First-principles data

amorphous InGaZnO4 (cooled at 3 K/ps), In atom (neighbours O at 2.04, 2.14, 2.28, 2.41 and 2.58 Å; H at 1.78 Å; nearest metal In at 3.14 Å; 1.78 Å from the defect) at an O vacancy holding one H (charge -1; as H on metal; the missing O was bonded to 2 In and 1 Zn; nearest metals Zn at 1.4 Å, Ga at 1.5 Å, In at 2.4 Å, Zn at 2.9 Å and Zn at 3.5 Å)
functional: r²SCAN ΔSCF
remark: not checked against measurements; a learned potential made the glass; metals trap two of the electrons, and in HSE06 such forms are almost never as stable as charge +1; without the cell's charged background, about 0.2 eV higher per unit of positive charge
In 3d core-level binding energy shift relative to the In average in the defect-free film: 0.22 eV